Computed values

a V/amorphous ZrO$_{2}$ gate stack was studied in DFT (r2SCAN) (remark: a learned potential made the glass), where its work function of the parted electrode equals 3.95 eV and its unrelaxed work of separation equals 3.98 J/m².

a Mg$_{3}$Sr/amorphous HfO$_{2}$ gate stack was studied in DFT (r2SCAN) (remark: a learned potential made the glass), where its work function of the parted electrode equals 2.81 eV.

a TaSi/amorphous Al$_{2}$O$_{3}$ gate stack was studied in DFT (r2SCAN) (remark: a learned potential made the glass), where its work function of the parted electrode equals 4.33 eV and its unrelaxed work of separation equals 1.46 J/m².

Sc3Pt on amorphous ZrO2 was studied in DFT (r2SCAN) (remark: a learned potential made the glass), where its work function of the parted electrode equals 3.18 eV and its unrelaxed work of separation equals 4.36 J/m².